Within LDA (VWN), Ta2Se3 in P21/m (ε_biax = +2.4% in the (100) plane) is found to have a density of states N(E) averaged over approximately EF ± 0.2 eV of 0.467 states/eV per atom.
NbRuCo2 in P4/mmm (on the lattice of VRuCo2) was studied in PBEsol, where its average nearest-neighbor distance equals 2.514 angstrom and its average Nb-site bond length (12 nearest neighbors) equals 2.526 angstrom.
CuCsFr2F6 in Fm-3m was studied in r2SCAN, where its lowest zone-centre optic mode frequency (negative when imaginary) equals 35.99 cm^-1.
Ag2Au3 in C2/m (ε_biax = +1.2% in the (001) plane) was studied in SevenNet-l3i5 (machine-learned potential) (remark: without LO-TO splitting), where its highest-frequency Γ mode without LO–TO splitting equals 132 cm^-1.
Within PBEsol, ordered GeS0.5Te0.5 in Cm (ε_biax = +1% in the (001) plane) is found to have a strain energy per atom of 1.020 meV per atom and a mean in-plane stress σ∥ (positive = tensile) of 0.713 GPa.
Within PBEsol, InAg2 in Cmcm (+1.5% biaxial strain in (001), no Poisson relaxation) (remark: doubtful: the k-mesh, or the interpolation on it, may be too coarse) is found to have a lowest zone-centre optic mode frequency (negative when imaginary) of 62.29 cm^-1.
Within r²SCAN+rVV10, Ga2Si2O7 in Fd-3m is found to have a mh* (harmonic average over directions) of 1.488 m_e.
PtNb2 in I4/mcm was studied in HSE06, where its atomic volume equals 17.5 Å^3/atom.